Within HSEsol, Sr₂YFeO₆ (strontium yttrium iron oxide) (Fm3̄m) (remark: not the ground state) is found to have a lowest Γ-point phonon frequency excluding acoustic modes (imaginary reported as negative) of -126.0 cm^-1. the Nb-Mo compound Nb₂Mo₃ (I4/mmm) was studied in SevenNet-0 (machine-learned potential), where its lowest Γ-point phonon frequency excluding acoustic modes (imaginary reported as negative) equals 95.53 cm^-1. Mg₂Sc₂S₂Se₃ (P3̄m1) (cell parameters taken from Mg₂Ga₂S₂Se₃) was studied in r²SCAN+D3(BJ), where its lowest Γ-point phonon frequency excluding acoustic modes (imaginary reported as negative) equals -44.96 cm^-1. Within DFT-PBEsol, Ca2PtAuP2 (P-6m2) is found to have a lowest Γ-point phonon frequency excluding acoustic modes (imaginary reported as negative) of 57.09 cm^-1. Within MACE-MPA-0 (machine-learned potential), Ga₂Al₃Se₈ (gallium aluminum selenide) (C2/m) is found to have a lowest Γ-point phonon frequency excluding acoustic modes (imaginary reported as negative) of 57.14 cm^-1. LuBrI₂ (P2₁/m) (+1.5% (010) biaxial strain, out-of-plane dimension fixed) was studied in rVV10, where its lowest Γ-point phonon frequency excluding acoustic modes (imaginary reported as negative) equals 30.19 cm^-1. Within DFT-HSE06, InB₂P₃ (P3m1) is found to have a lowest Γ-point phonon frequency excluding acoustic modes (imaginary reported as negative) of 45.33 cm^-1. the Ca-Ag compound Ca₂Ag (I4/mmm) was studied in BLYP, where its lowest Γ-point phonon frequency excluding acoustic modes (imaginary reported as negative) equals 112.3 cm^-1. Within MACE-MPA-0 (machine-learned potential), LiCo₂Si (lithium cobalt silicide) (Fm3̄m) (cell parameters taken from LiRh₂Si) is found to have a lowest Γ-point phonon frequency excluding acoustic modes (imaginary reported as negative) of 147.5 cm^-1. Within DFT-PBEsol, Li10N3Br (P-6m2) (-1% biaxial strain in the (0001) plane) is found to have a lowest Γ-point phonon frequency excluding acoustic modes (imaginary reported as negative) of 33.26 cm^-1. La₂CP₃ (Imm2) was studied in PET-OMAD-S (machine-learned potential), where its lowest Γ-point phonon frequency excluding acoustic modes (imaginary reported as negative) equals -209.8 cm^-1. Within DFT-PBEsol, monoclinic AlNbO4 (C2/m) (+2% biaxial strain in the (001) plane) is found to have a lowest Γ-point phonon frequency excluding acoustic modes (imaginary reported as negative) of 105.0 cm^-1, an average high-frequency dielectric constant of 4.219 and a long-wavelength index of refraction (isotropic average) of 2.054. Within HISS, LaCuO2 (P63/mmc) is found to have a lowest Γ-point phonon frequency excluding acoustic modes (imaginary reported as negative) of 33.39 cm^-1. Ga5SbAs4 (I-4) was studied in DFT (LDA), where its lowest Γ-point phonon frequency excluding acoustic modes (imaginary reported as negative) equals 80.75 cm^-1. Within DFT-r2SCAN, the Mo-Pt compound MoPt₃ (Pmmn) ((100) biaxial strain, ε = -1.6%) is found to have a lowest Γ-point phonon frequency excluding acoustic modes (imaginary reported as negative) of 89.82 cm^-1. Within SevenNet-l3i5 (machine-learned potential), Cs₃AgTe (cesium silver telluride) (P6₃/m) is found to have a lowest Γ-point phonon frequency excluding acoustic modes (imaginary reported as negative) of -25.22 cm^-1. Within DFT-PBEsol, ordered Nb₀.₅Ta₀.₅Al (Cmmm) is found to have a lowest Γ-point phonon frequency excluding acoustic modes (imaginary reported as negative) of 93.81 cm^-1. Within DFT-PBEsol, Mg3HgS4 (P-43m) (remark: doubtful: two programs disagree under PBEsol) is found to have a lowest Γ-point phonon frequency excluding acoustic modes (imaginary reported as negative) of 53.88 cm^-1. Within DFT-HSE06, the Ba-Pt-In compound BaPt₂In₂ (I4/mmm) (pressure: 3 GPa) is found to have a lowest Γ-point phonon frequency excluding acoustic modes (imaginary reported as negative) of 77.56 cm^-1. Within DFT-PBEsol, InGaAlN₃ (indium gallium aluminum nitride) (P3m1) ((112̄0) biaxial strain, ε = -2%) is found to have a lowest Γ-point phonon frequency excluding acoustic modes (imaginary reported as negative) of 89.74 cm^-1, an isotropic average of the lattice thermal conductivity tensor at 300 K of 65.45 W/mK, a κL perpendicular to c at 300 K of 78.58 W/mK, a c-axis lattice thermal conductivity at 300 K of 39.19 W/mK and a Tr(κL)/3 at 300 K with zero isotopic mass variance of 67.25 W/mK. Within DFT-PBEsol, half-Heusler LuPdBi is found to have a lowest Γ-point phonon frequency excluding acoustic modes (imaginary reported as negative) of 117.2 cm^-1. Within DFT-PBEsol, Mn2C (I4/mcm) is found to have a lowest Γ-point phonon frequency excluding acoustic modes (imaginary reported as negative) of 109.5 cm^-1. Within PET-OMat-S (machine-learned potential), PbCd3Se2Te2 (Cm) (on the lattice of PbGe3Se2Te2) is found to have a lowest Γ-point phonon frequency excluding acoustic modes (imaginary reported as negative) of -40.62 cm^-1. the Ti-Cu-Al compound TiCu₂Al (P2/m) was studied in DFT-PBEsol, where its lowest Γ-point phonon frequency excluding acoustic modes (imaginary reported as negative) equals -33.80 cm^-1.